CuIn (P6/mmm) by DFT-PBEsol → frequency of the lowest Γ-point optical mode (negative values denote imaginary frequencies) 56.61 cm^-1